Calculated properties

amorphous In-Zn oxide (In:Zn = 5:1), In atom (bonded to 4 O and 1 H; to 5 O without the defect; 2.20 Å from the defect) at an O vacancy holding one H (charge +1; as H on metal; the missing O was bonded to 3 In; nearest metals In at 2.1 Å, In at 2.3 Å, In at 2.4 Å, Zn at 3.1 Å and In at 3.8 Å) | HSE06 on r2SCAN geometries (remark: such values missed their lab check, which had only other elements; a learned potential made the glass; the sign means little, as η is near 1) | ¹¹⁵In NMR quadrupolar coupling parameter C_Q: 282 MHz
amorphous oxide of In and Zn in the atomic ratio 2:1, In atom (bonded to 6 O at 2.07 to 2.35 Å), quenched structure 6, no defects | r2SCAN with semicore states (remark: such values missed their lab check, which had only other elements; a learned potential made the glass) | ¹¹⁵In NMR quadrupolar coupling parameter C_Q: -187 MHz
amorphous oxide of In and Ga in the atomic ratio 2:1, In atom (bonded to 5 O; 3.12 Å from the defect) at an O vacancy holding two H (charge 0; as two H on metals; the missing O was bonded to 4 In; nearest metals In at 2.2 Å, In at 2.2 Å, In at 2.3 Å, In at 2.4 Å and Ga at 3.7 Å) | HSE06 on r2SCAN geometries (remark: such values missed their lab check, which had only other elements; a learned potential made the glass; the sign means little, as η is near 1) | ¹¹⁵In NMR quadrupolar coupling parameter C_Q: -185 MHz
amorphous oxide with a metal composition of In:Ga:Zn = 2:1:2, In atom (bonded to 5 O; 3.30 Å from the defect) at an O vacancy (charge 0; the missing O was bonded to 1 In, 1 Ga and 1 Zn; nearest metals Ga at 1.6 Å, In at 1.6 Å, Zn at 2.0 Å, In at 3.3 Å and Zn at 3.4 Å) | HSE06 on r2SCAN geometries (remark: such values missed their lab check, which had only other elements; a learned potential made the glass) | ¹¹⁵In NMR quadrupolar coupling parameter C_Q: -219 MHz
amorphous In-Ga-Zn oxide (In:Ga:Zn = 3:1:1), In atom (bonded to 6 O; 3.49 Å from the defect) at an O vacancy holding one H (charge +1; as H on metal; the missing O was bonded to 1 In and 2 Ga; nearest metals Ga at 1.9 Å, Ga at 2.2 Å, In at 2.8 Å, In at 3.4 Å and In at 3.5 Å) | LAK on r2SCAN geometries (remark: such values missed their lab check, which had only other elements; a learned potential made the glass) | ¹¹⁵In NMR quadrupolar coupling parameter C_Q: 160 MHz
amorphous In₂O₃, In atom (bonded to 6 O; to 5 O without the defect; 2.61 Å from the defect) at an O vacancy holding two H (charge +2; as one H on metal and a hydroxyl; the missing O was bonded to 4 In; nearest metals In at 2.1 Å, In at 2.1 Å, In at 2.4 Å, In at 2.6 Å and In at 3.5 Å) | r2SCAN meta-GGA (remark: such values missed their lab check, which had only other elements; a learned potential made the glass) | ¹¹⁵In NMR quadrupolar coupling parameter C_Q: -286 MHz | η (EFG): 0.30
amorphous oxide of In and Ga in the atomic ratio 3:1, In atom (bonded to 6 O at 2.09 to 2.31 Å), quenched structure 7, no defects | r2SCAN with semicore states (remark: such values missed their lab check, which had only other elements; a learned potential made the glass) | ¹¹⁵In NMR quadrupolar coupling parameter C_Q: -235 MHz
amorphous oxide with a metal composition of In:Ga:Zn = 10:1:1, In atom (bonded to 5 O; 3.45 Å from the defect) at an O vacancy (charge +2; the missing O was bonded to 2 In and 1 Ga; nearest metals Ga at 2.1 Å, In at 2.4 Å, In at 2.4 Å, Zn at 2.9 Å and In at 3.5 Å) | HSE06 on r2SCAN geometries (remark: such values missed their lab check, which had only other elements; a learned potential made the glass; the sign means little, as η is near 1) | ¹¹⁵In NMR quadrupolar coupling parameter C_Q: -173 MHz
amorphous InGaZnO₄, In atom (bonded to 5 O; 3.83 Å from the defect) at an O vacancy holding two H (charge 0; as one H on metal and a hydroxyl; the missing O was bonded to 3 In; nearest metals In at 2.0 Å, In at 2.2 Å, In at 2.3 Å, Zn at 3.0 Å and In at 3.2 Å) | HSE06 on r2SCAN geometries (remark: such values missed their lab check, which had only other elements; a learned potential made the glass; includes a lasting rearrangement of the glass) | ¹¹⁵In NMR quadrupolar coupling parameter C_Q: 357 MHz
amorphous oxide with a metal composition of In:Ga:Zn = 3:2:1, In atom (bonded to 5 O at 2.08 to 2.18 Å), quenched structure 3, no defects | LAK on r2SCAN geometries (remark: such values missed their lab check, which had only other elements; a learned potential made the glass) | ¹¹⁵In NMR quadrupolar coupling parameter C_Q: 153 MHz